[r2SCAN] titanium on Si sites in the tetragonal WSi₂(110) / Ta-terminated WC-type TaN(0001) coincidence interface, one impurity atom per 0.71 nm², near-coincidence match of 4:9 surface cells, in-plane rotation 0.2°, misfit accommodated by straining TaN 3.1% and 2.3% (remark: not checked against measurements; an idealized interface, with no sites tried inside the TaN; the host has moments that may be an artifact; the conductor would break within itself first): energy change on moving a substitutional solute atom from bulk WSi₂ to the TaN fracture surface = -0.11 eV